[PBEsol on HSE06 geometries] 4H-SiC, vacancy-F pair (V(Si)–F(i)), 4H polytype, charge -1, spin 1, on the hexagonal site of Si, about Cs symmetry, nucleus: Si with 4 C at 1.81 to 1.91 Å, 1.81 Å from the atom with the most spin, mean of 2 alike (remark: the isotropic part lacks core polarization): ²⁹Si Fermi contact term = 9.77 MHz, axial component b of the ²⁹Si hyperfine tensor (A∥ = a + 2b) = -0.27 MHz
[DD-PBE0 on HSE06 geometries] Si, C-vacancy complex (C(Si)–V(Si)), charge +1, spin 1/2, about C3v symmetry, nucleus: Si with 4 Si at 2.35 to 2.36 Å, 4.06 Å from the atom with the most spin, mean of 3 alike (remark: sensitive to the k-mesh; the isotropic part lacks core polarization): ²⁹Si Fermi contact term = 3.60 MHz, axial component b of the ²⁹Si hyperfine tensor (A∥ = a + 2b) = -0.66 MHz
[PBEsol on HSE06 geometries] sinoite (Si2N2O), Fe replacing Si (Fe(Si)), charge -2, spin 2, about C1 symmetry, nucleus: Si with 1 O at 1.64 Å and 3 N at 1.64 to 1.75 Å, 3.04 Å from the atom with the most spin (remark: the isotropic part lacks core polarization): ²⁹Si Fermi contact term = 2.49 MHz, axial component b of the ²⁹Si hyperfine tensor (A∥ = a + 2b) = -0.46 MHz
[r2SCAN on HSE06 geometries] β-Si3N4, C-O pair (C(Si)–O(N)), charge -2, spin 1/2, on the N site with 3 Si at a mean 1.74 Å, about C1 symmetry, nucleus: Si with 4 N at 1.72 to 1.74 Å, 2.51 Å from the atom with the most spin (remark: the isotropic part lacks core polarization): ²⁹Si Fermi contact term = -10.5 MHz, axial component b of the ²⁹Si hyperfine tensor (A∥ = a + 2b) = -0.99 MHz
[PBEsol on HSE06 geometries] alpha-quartz SiO2 in P3221, no. 154, O-O pair (O(i)–O(i)), charge -1, spin 1/2, about C1 symmetry, nucleus: Si with 4 O at 1.59 to 1.63 Å, 3.21 Å from the atom with the most spin (remark: the isotropic part lacks core polarization): ²⁹Si Fermi contact term = -0.01 MHz, axial component b of the ²⁹Si hyperfine tensor (A∥ = a + 2b) = -0.52 MHz